At the r2SCAN meta-GGA level, a C dangling bond (backed by three Si, a C adatom over a second-layer C) with added OH near the interface of SiO2 on the polar faces of 4H-SiC (0.4 Å into the amorphous SiO2 from interface 1, the Si face, (0001), of 4H-SiC against SiO2) (remark: one site in one model; a metastable level in HSE06; a lower structure may be missing; the defect moves or rebonds away from this site; its depth differs with its charge; the same calculation in HSE06 missed its lab check) shows a Fermi level above the 4H-SiC VBM at which charge states +2 and +1 have equal formation energy of 0.49 eV and a Fermi level above the 4H-SiC VBM at which charge states +1 and 0 have equal formation energy of 0.35 eV.

According to HSE06 hybrid DFT, V_Si near the Al2O3/4H-SiC(0001) interface (in 4H-SiC at 0.8 Å from interface 1, the Si-face (0001) side contacting Al2O3, (3C, 1O)-coordinated site) (remark: one site in one model; the defect moves or rebonds away from this site; not converged with the cell's size; this method missed its lab check) has a Fermi level above the 4H-SiC VBM at which charge states +2 and -4 have equal formation energy of 1.63 eV, a +2/-4 transition level below the CBM of 4H-SiC of 1.51 eV, a (+2/-4) charge transition level above the a-Al2O3 VBM of 3.23 eV and an Ec − E(+2/-4), amorphous Al2O3 of 2.21 eV.